Computed values

- corundum-type gallium oxide, substitutional Co impurity at the Ga site (Co_Ga): r2SCAN number of unpaired electrons (q = +2) 2, number of unpaired electrons (q = +1) 1, number of unpaired electrons (q = 0) 0.0, number of unpaired electrons (q = -1) 3, m_loc(Co), q = +2, PAW-sphere projection 1.25 Bohr magnetons, m_loc(Co), q = +1, PAW-sphere projection 0.92 Bohr magnetons
- sellaite (magnesium fluoride), Ni interstitial (Niᵢ): r2SCAN (remark: a lower state may be missing) number of unpaired electrons (q = +2) 2, number of unpaired electrons (q = +1) 1, number of unpaired electrons (q = 0) 0.0, number of unpaired electrons (q = -1) 1, number of unpaired electrons (q = -2) 0.0, m_loc(Ni), q = +2, PAW-sphere projection 1.72 Bohr magnetons
- zinc-blende ZnTe, K on Zn's site: r2SCAN+rVV10 number of unpaired electrons (q = +1) 0.0, number of unpaired electrons (q = 0) 1, number of unpaired electrons (q = -1) 0.0
- cubic Ga₃AlP₄ in P-43m, No. 215, substitutional Ba impurity at the Ga site (Ba_Ga), ordered alloy: r2SCAN number of unpaired electrons (q = +1) 0.0, number of unpaired electrons (q = 0) 1, number of unpaired electrons (q = -1) 0.0, m_loc(Ba), q = 0, PAW-sphere projection 0.04 Bohr magnetons
- Aurivillius-phase SrBi2Ta2O9 in Cmc21, Ir on Bi's site: r2SCAN (remark: the spin is unsure) number of unpaired electrons (q = +6) 0.0, number of unpaired electrons (q = +2) 2, number of unpaired electrons (q = +1) 1, number of unpaired electrons (q = 0) 0.0, number of unpaired electrons (q = -1) 1, number of unpaired electrons (q = -2) 0.0
- MgZn7Se8 in F-43m, interstitial Fe, an ordered alloy: r2SCAN (remark: a lower state may be missing) number of unpaired electrons (q = +3) 5, number of unpaired electrons (q = +2) 4, number of unpaired electrons (q = +1) 3, number of unpaired electrons (q = 0) 2, m_loc(Fe), q = +3, PAW-sphere projection 3.58 Bohr magnetons, m_loc(Fe), q = +2, PAW-sphere projection 3.32 Bohr magnetons
- HZO in P2₁, No. 4, Co interstitial (Coᵢ), ordered alloy: r2SCAN (remark: a lower state may be missing) number of unpaired electrons (q = +3) 0.0, number of unpaired electrons (q = +1) 2, number of unpaired electrons (q = 0) 1, number of unpaired electrons (q = -1) 0.0, number of unpaired electrons (q = -3) 0.0, m_loc(Co), q = +1, PAW-sphere projection 1.80 Bohr magnetons
- cubic Ga₇AlAs₈ in F-43m, No. 216, substitutional Ta impurity at the Ga site (Ta_Ga), ordered alloy, Wyckoff position 4a, coordinated by 4 As at an average distance of 2.46 Å: r2SCAN (remark: the spin is unsure) number of unpaired electrons (q = +2) 0.0, number of unpaired electrons (q = +1) 1, number of unpaired electrons (q = 0) 2, m_loc(Ta), q = +1, PAW-sphere projection 0.63 Bohr magnetons, m_loc(Ta), q = 0, PAW-sphere projection 1.15 Bohr magnetons